Calculated properties

reaction Ir(cod)(Cp)* + O* → Ir(cyclo[CCHCHCHCH])(cod)* + OH* on Ir(211), cod: 1,5-cyclooctadiene by RPBE//rev-vdW-DF2 (remark: an adsorbate's ring lies on the surface, and has nearly left its metal; the barrier may be far too high, as the path may not begin at the reactant's lowest pose) → activation energy relative to the separately adsorbed reactants 1.79 eV